## bixbyite In2O3 (Ia-3, No. 206), technetium dopant on an indium site (Tc_In), charge +2, spin 1, on the In site with 6 O at a mean 2.19 Å, about C2 symmetry, nucleus: In with 6 O at 2.10 to 2.32 Å, 3.87 Å from the atom with the most spin, mean of 2 alike
DD-PBE0 on HSE06 geometries results
¹¹⁵In nuclear quadrupole coupling constant: -171 MHz
atomic spin population (Voronoi partitioning): 0.001 electrons

## wurtzite GaN (P63mc), Cd on Ga's site next to In on Ga's site, charge 0, spin 1/2, about Cs symmetry, nucleus: In with 4 N at 2.10 to 2.11 Å, part of the defect, 5.15 Å from the atom with the most spin
DD-PBE0 on HSE06 geometries results
¹¹⁵In nuclear quadrupole coupling constant: 49.2 MHz
atomic spin population (Voronoi partitioning): 0.002 electrons

## InGaZnO4 (P2/m), Au on Ga's site, Ga and Zn ordered in rows, charge -1, spin 1/2, about Cs symmetry, nucleus: In with 6 O at 2.15 to 2.22 Å, 3.64 Å from the atom with the most spin, mean of 2 alike
PBEsol on HSE06 geometries results
¹¹⁵In nuclear quadrupole coupling constant: 158 MHz
atomic spin population (Voronoi partitioning): 0.001 electrons